Calculated properties

crystal, space group, functional, result
tetragonal CoPt4Ni3, I4/mmm, PBEsol, heat of formation -0.09 eV/atom
rhombohedral IrInF6, R-3m, PBEsol, heat of formation -1.73 eV/atom
tetragonal BaCuAsF, P4/nmm, PBEsol, lowest q = 0 optical phonon frequency ν_opt (minus sign if imaginary) 37.55 cm-1
Zr3TaSe8, R-3m, rVV10, heat of formation -1.14 eV/atom